DFT results

With optB88-vdW//rev-vdW-DF2, we obtain for Cu(iPr-amd) adsorbed on Al/Cu-terminated θ-CuAl2(101) (iPr-amd: N,N'-diisopropylacetamidinate) (remark: the same calculation in rev-vdW-DF2 missed its lab check on binding energies) a Gibbs free energy change on adsorption (harmonic) at 200 °C and 10 Pa of -2.89 eV, a Gibbs free energy change on adsorption (harmonic) at 300 °C and 10 Pa of -2.56 eV and a Gibbs free energy change on adsorption (harmonic) at 400 °C and 10 Pa of -2.24 eV.
With rev-vdW-DF2, we obtain for 1,3-CHD(ads) on Ir(100) (chd: 1,3-cyclohexadiene) (remark: this method missed its lab check on binding energies) a Gibbs free energy change on adsorption (harmonic) at 200 °C and 10 Pa of -1.60 eV, a Gibbs free energy change on adsorption (harmonic) at 300 °C and 10 Pa of -1.31 eV and a Gibbs free energy change on adsorption (harmonic) at 400 °C and 10 Pa of -1.02 eV.
Calculations on adsorbed SiHF₃ on the silicon-terminated (210) surface of HfSi (indexed with b < c < a) with optB88-vdW//rev-vdW-DF2 (remark: the same calculation in rev-vdW-DF2 missed its lab check on binding energies; some starts fell apart, so it may be short-lived) yield a Gibbs free energy change on adsorption (harmonic) at 200 °C and 10 Pa of 0.22 eV, a Gibbs free energy change on adsorption (harmonic) at 300 °C and 10 Pa of 0.47 eV and a Gibbs free energy change on adsorption (harmonic) at 400 °C and 10 Pa of 0.73 eV.
With r²SCAN+rVV10//rev-vdW-DF2, we obtain for HCl adsorbed on Al-terminated D023-ZrAl3(110) (remark: the same calculation in rev-vdW-DF2 missed its lab check on binding energies) a Gibbs free energy change on adsorption (harmonic) at 200 °C and 10 Pa of 0.68 eV, a Gibbs free energy change on adsorption (harmonic) at 300 °C and 10 Pa of 0.86 eV and a Gibbs free energy change on adsorption (harmonic) at 400 °C and 10 Pa of 1.05 eV.